With r2SCAN+rVV10, we obtain for an unsupported 6-cation-layer (100) slab cleaved from ferroelectric o-ZrO₂ (Pca21) (gallium substituted for zirconium in the second cation layer, 2 Ga and 1 oxygen vacancy per 51 Å² (1×2) cell, bare surfaces, polar axis along c) (remark: not checked against measurements; includes the doped film's leaving its phase) an incorporation energy per Ga dopant from β-Ga₂O₃, with monoclinic ZrO₂ as by-product of 0.451 eV per Ga and a vacuum-level offset of the doped film minus that of the undoped film (dopant-side face relative to the opposite face) of -0.01 eV.